Simulation summary

| crystal | space group | measured | method | r2SCAN gap with SOC [eV] |
|---|---|---|---|---|
| Y$_4$Ra$_3$O$_9$ | R32 | - | r²SCAN with spin–orbit coupling | 3.58 |
| S$_4$N$_2$ | P4$_2$nm | - | r²SCAN with spin–orbit coupling | 1.48 |
| SrSc2F8 | C2/m | - | r²SCAN with spin–orbit coupling | 6.25 |
| C4H2Ag2O4 | P21/c | - | r²SCAN with spin–orbit coupling | 1.96 |
| Tl$_3$BrCl$_2$ | Immm | - | r²SCAN with spin–orbit coupling | 2.24 |
| Cs2RbBi | P63/mmc | - | r²SCAN with spin–orbit coupling | 0.00 |
| IrTlCs$_2$F$_6$ | Fm$\bar{3}$m | - | r²SCAN with spin–orbit coupling | 2.16 |
| Li$_4$Br$_3$Cl | Pmn2$_1$ | - | r²SCAN with spin–orbit coupling | 5.67 |
| inverse spinel SnZn$_2$O$_4$ | Imma | - | r²SCAN with spin–orbit coupling | 1.59 |
| Sr$_4$N$_2$BrCl | P2/m | - | r²SCAN with spin–orbit coupling | 2.21 |
| TiBaTeO$_6$ | P312 | - | r²SCAN with spin–orbit coupling | 2.95 |
| AlSiTe | R$\bar{3}$m | - | r²SCAN with spin–orbit coupling | 1.13 |
| YKGe$_2$Br$_8$ | P$\bar{1}$ | - | r²SCAN with spin–orbit coupling | 3.22 |
| PtSiS | Pca2$_1$ | - | r²SCAN with spin–orbit coupling | 1.43 |
| K$_2$SO$_3$ | P$\bar{3}$m1 | - | r²SCAN with spin–orbit coupling | 5.36 |
| K2Zr(AsO4)2 | P-3 | - | r²SCAN with spin–orbit coupling | 5.06 |
| C$_9$H$_{12}$O$_4$ | P1 | - | r²SCAN with spin–orbit coupling | 3.40 |
| pharmacolite (CaHAsO$_4$·2H$_2$O) | - | - | r²SCAN with spin–orbit coupling | 5.08 |
| CsN$_2$H$_6$Cl | C2/c | - | r²SCAN with spin–orbit coupling | 5.05 |
| SnAlBrCl$_4$ | C2/m | - | r²SCAN with spin–orbit coupling | 3.66 |
| C6H18Cl4N2Pd | P-1 | - | r²SCAN with spin–orbit coupling | 1.57 |
| CaTl$_3$Na$_3$Br$_8$ | R$\bar{3}$m | - | r²SCAN with spin–orbit coupling | 2.94 |
| PaAuCl$_6$ | P$\bar{1}$ | - | r²SCAN with spin–orbit coupling | 1.75 |
| Ba2CuO2Cl | R-3m | - | r²SCAN with spin–orbit coupling | 2.58 |
| Ba5Bi2O2 | C2/m | - | r²SCAN with spin–orbit coupling | 0.95 |
| K$_3$TeCl | P2$_1$/m | - | r²SCAN with spin–orbit coupling | 1.89 |
| HfMgBi$_2$O$_6$ | P2$_1$/c | - | r²SCAN with spin–orbit coupling | 2.81 |
| NbTeS$_4$ | P$\bar{1}$ | - | r²SCAN with spin–orbit coupling | 0.52 |
| elpasolite ScKCs$_2$Cl$_6$ | Fm$\bar{3}$m | - | r²SCAN with spin–orbit coupling | 4.54 |
| LaBO$_3$ | Pnma | - | r²SCAN with spin–orbit coupling | 5.26 |
| spinel Al$_2$ZnSe$_4$ | - | Al2ZnSe4 (I-4): band gap = 3.68 eV (single crystal, 10 K, direct, from A exciton series limit, E\|\|c, excitonic reflection spectra) | r²SCAN with spin–orbit coupling | 2.02 |
| AlScSr$_2$S$_5$ | Cmc2$_1$ | - | r²SCAN with spin–orbit coupling | 2.31 |